{"compound": "Nb2Ti5", "space_group": "C2/c", "system": "(001) face, 8.0 Å thick film", "method": "MACE-MPA-0 (machine-learned potential)", "surface energy γ [J/m2]": 1.93}
{"compound": "KYO2", "space_group": "P63/mmc", "method": "DFT-HSE06", "computed width of the largest electronic gap close to EF [eV]": 5.715, "computed electronic gap between occupied and empty levels [eV]": 5.715}
{"compound": "Ruddlesden-Popper Cd2Rb3Cl7", "system": "(100) face, 7.8 Å thick film", "method": "r²SCAN+D4", "computed bandgap [eV]": 3.25}
{"compound": "Al2ZnSc3", "space_group": "P4/mmm", "method": "r²SCAN+rVV10", "enthalpy of formation [eV per atom]": -0.48}
{"compound": "AlAu2Sr2", "space_group": "Fdd2", "system": "(100) face, 10.8 Å thick film", "method": "DFT (LDA)", "computed bandgap [eV]": 0.00}
{"compound": "InSe (indium(II) selenide)", "space_group": "Cmcm", "method": "rev-vdW-DF2", "remark": "doubtful: the gap is so narrow that the bands may be inverted", "average electron effective mass [m0]": 0.05, "experiment": "InSe (phase not stated): electron mass = 0.143 m_e"}
{"compound": "SnZnCa", "space_group": "Pnma", "method": "DFT-HSE06", "average DOS within approximately ±0.4 eV of the Fermi level [states/eV per atom]": 0.173}
{"compound": "RuVTa6", "space_group": "I4/mmm", "system": "Cu substituting for Ru, site fraction 1/4", "method": "DFT-r2SCAN", "average DOS within approximately ±0.4 eV of the Fermi level [states/eV per atom]": 0.965}
{"compound": "Sc3GaN4", "space_group": "C2/m", "system": "(010) surface, 6.2 Å film", "method": "HSE12+SOC", "conduction band minimum below the vacuum level [eV]": 1.76}
{"compound": "Na2SrO2", "space_group": "P-3m1", "system": "(11-20) surface, 7.5 Å film", "method": "HISS+SOC", "computed smallest valence-to-conduction band gap at the same k-point [eV]": 3.626}
{"compound": "In2Ag2GeO6", "space_group": "C2/m", "system": "(110) face, 9.4 Å thick film", "method": "mBEEF", "remark": "doubtful: it includes the strain energy of another functional's geometry", "surface energy γ [J/m2]": 0.99}
{"compound": "Sr2SH2", "space_group": "P-3m1", "method": "DFT-HSE06", "computed bandgap [eV]": 2.81}
{"compound": "Sr2MgAu4Ge3", "space_group": "P-4m2", "method": "DFT-r2SCAN", "a-axis length [Å]": 4.465, "lattice constant c [Å]": 10.90}
{"compound": "AgIn2Ga9", "space_group": "P4/mmm", "method": "DFT-r2SCAN", "average DOS within approximately ±0.4 eV of the Fermi level [states/eV per atom]": 0.355}
{"compound": "LiCu2AgO4", "space_group": "Pmm2", "method": "DFT-PBEsol", "cell volume per atom [Å³ per atom]": 11.2}
{"compound": "AlIn3As2Sb2", "space_group": "P3m1", "system": "(11-20) face, 6.6 Å thick film", "method": "HISS+SOC", "computed smallest valence-to-conduction band gap at the same k-point [eV]": 1.431}